Within PBEsol on HSE06 geometries, Si on Zr's site next to Y on Zr's site in monoclinic ZrO2 in P21/c (charge 0, spin 1/2, about C1 symmetry, nucleus: Zr with 7 O at 2.05 to 2.27 Å, 2.27 Å from the atom with the most spin) (remark: a lower, rearranged state exists; the isotropic part lacks core polarization) is found to have a ⁹¹Zr anisotropic hyperfine coupling constant b (A∥ = a + 2b) of 0.29 MHz.